Calculated properties

compound, space group, theory, remark, formation enthalpy [eV per atom], experiment
tetragonal HfRhNiZn, I4̄m2, mBEEF, -, -0.67, -
Ta3Mn2Fe, P4/mmm, MACE-MPA-0 (machine-learned potential), -, -0.25, -
cubic AlIn₃Se₄, Pm3̄m, DFT-HSE06, -, -0.43, -
tetragonal HfNb₂N, P4/nmm, WC, doubtful: it includes the strain energy of another functional's geometry, -1.02, -
orthorhombic sodium thiophosphate, Pmn2₁, r2SCAN+D3(BJ)-ATM, doubtful: it includes the strain energy of another functional's geometry, -1.06, -
monoclinic WVN, C2/m, DFT (LDA), doubtful: it includes the strain energy of another functional's geometry, -0.89, -
trigonal Mg₂HgZnSe₄, P3m1, DFT-PBEsol, -, -0.81, -
Ti2RhCuAl2, P-6m2, DFT (LDA), doubtful: it includes the strain energy of another functional's geometry, -0.54, -
AsGa3N4, R3m, DFT-PBEsol, -, -0.11, -
orthorhombic TiNb₂TaC₄, Pmmm, DFT-PBEsol, -, -0.75, -
Ba2FeLi, R3m, MACE-MPA-0 (machine-learned potential), -, 0.44, -
rhombohedral Pb₂CdSnTe₄, R3̄m, DFT-HSE06, -, -0.40, -
Cd4MnSeTe4, R3m, PET-OMat-S (machine-learned potential), not the ground state, -0.42, -
B1 zinc selenide, -, DFT-HSE06, doubtful: it includes the strain energy of another functional's geometry, -0.54, "ZnSe (zincblende, F-43m): formation enthalpy = -163.2 kJ/mol, or -0.8457 eV/atom (300 K)"
Mg2CdZn2Se5, R3m, DFT-r2SCAN, -, -1.06, -
cubic HfFeIrAl, F4̄3m, RPA@r2SCAN, -, -0.75, -
ScGaAl2N4, R3m, DFT-r2SCAN, -, -1.39, -
cubic ZrRuAl₂, F4̄3m, DFT-PBEsol, -, -0.51, -
trigonal Ba₂CaTe₃, P3̄m1, DFT (LDA), doubtful: it includes the strain energy of another functional's geometry, -1.73, -
cubic MgHfZn₂, Fm3̄m, TPSS, -, -0.12, -
tetragonal Sr₂NbO₄, I4/mmm, DFT-PBEsol, -, -2.88, -
Rb2CdGeS4, I-4, DFT-r2SCAN, -, -1.03, -
hexagonal Nb₆RuAlC₄, P6̄m2, DFT-HSE06, doubtful: it includes the strain energy of another functional's geometry, -0.62, -
rhombohedral In₇As₂P₅, R3m, N12, doubtful: it includes the strain energy of another functional's geometry, -0.17, -
LaYOs4, F-43m, vdW-DF-cx, doubtful: it includes the strain energy of another functional's geometry, -0.12, -
tetragonal AlHCl, I4/mmm, DFT-PBEsol, -, -0.21, -
tetragonal BaCuZnAs₂, I4̄m2, DFT (LDA), doubtful: it includes the strain energy of another functional's geometry, -0.56, -
trigonal CAS2, P3̄, DFT-PBEsol, -, -3.07, CaAl2Si2O8 (P-1): formation enthalpy = -4227.9 kJ/mol (298 K)
tetragonal Pb₂CGe, I4̄2d, DFT-HSE06, doubtful: it includes the strain energy of another functional's geometry, 0.98, -
orthorhombic FeMn₃B₂, Fmm2, optB88-vdW, doubtful: it includes the strain energy of another functional's geometry, -0.37, -
tetragonal ScAlSi, I4/mmm, SG4, -, -0.64, -
orthorhombic KVBr₅Cl, Imm2, DFT (LDA), -, -1.32, -